crystal & system & theory & remark & energy relative to AbBcA BaAcB stacking [meV per unit cell] & vertical separation between the closest atomic planes of neighboring layers [Å] & dipole potential step (upper vacuum relative to lower vacuum) [mV] \\
\hline
bilayer of α-In2Se3 (fourfold side down) with its upper layer shifted 5/6 of the cell's long diagonal from AbBcA AcCbA stacking & sites lettered from the bottom, anions in capitals, AbBcA BaAcB is at 1/3 & r²SCAN+rVV10 & not checked against measurements; rough, as the gap is nearly or fully closed; a layer's own planes slip at some shifts, so it may keep its form only by symmetry & 55.66 & 3.442 & -2480.8 \\